{"formula": "Cr2 Rh5 (001) surface", "sg": "C2/c", "case": "16.9 Å film", "xc": "PBEsol", "vacuum work function [eV]": 4.6}